Q: What does r2SCAN + SOC give for rhombohedral RbScIn$_{2}$Br$_{6}$ in R$\bar{3}$, #148?
A: The valence-band spin-splitting energy is 0.00 meV, the valence-band spin-splitting coefficient α is 0.00 eV Å, the conduction-band spin splitting is 0.00 meV and the spin-splitting coefficient α$_{CB}$ is 0.00 eV Å.

Q: What does r2SCAN + SOC give for trigonal RbY(SO$_{4}$)$_{2}$ in P$\bar{3}$, #147?
A: The valence-band spin-splitting energy is 0.00 meV, the valence-band spin-splitting coefficient α is 0.00 eV Å, the conduction-band spin splitting is 0.00 meV and the spin-splitting coefficient α$_{CB}$ is 0.00 eV Å.

Task: estimate the r2SCAN + SOC result for orthorhombic TlCuHfS$_{3}$ in Cmcm, #63.
Answer: valence-band spin-splitting energy 0.00 meV, valence-band spin-splitting coefficient α 0.00 eV Å, conduction-band spin splitting 0.00 meV and spin-splitting coefficient α$_{CB}$ 0.00 eV Å

Q: What does r2SCAN + SOC give for orthorhombic Ca$_{2}$CdBiSb in Cmc2$_{1}$, #36?
A: The valence-band spin-splitting energy is 72 meV, the valence-band spin-splitting coefficient α is 1.9 eV Å, the conduction-band spin splitting is 0.00 meV and the spin-splitting coefficient α$_{CB}$ is 0.20 eV Å.

Q: What does r2SCAN + SOC give for rhombohedral lanthanum oxide fluoride?
A: The valence-band spin-splitting energy is 0.00 meV, the valence-band spin-splitting coefficient α is 0.00 eV Å, the conduction-band spin splitting is 0.00 meV and the spin-splitting coefficient α$_{CB}$ is 0.00 eV Å.

Q: What does r2SCAN + SOC give for rhombohedral cadmium dichloride in R$\bar{3}$m, #166?
A: The valence-band spin-splitting energy is 0.00 meV, the valence-band spin-splitting coefficient α is 0.00 eV Å, the conduction-band spin splitting is 0.00 meV and the spin-splitting coefficient α$_{CB}$ is 0.00 eV Å.

Q: What does r2SCAN + SOC give for triclinic BaAu$_{2}$F$_{12}$ in P1, #1?
A: The valence-band spin-splitting energy is 73 meV and the conduction-band spin splitting is 0.00 meV.

Task: estimate the r2SCAN + SOC result for triclinic C$_{15}$H$_{10}$BrFO$_{2}$S in P$\bar{1}$, #2.
Answer: valence-band spin-splitting energy 0.00 meV, valence-band spin-splitting coefficient α 0.00 eV Å, conduction-band spin splitting 0.00 meV and spin-splitting coefficient α$_{CB}$ 0.00 eV Å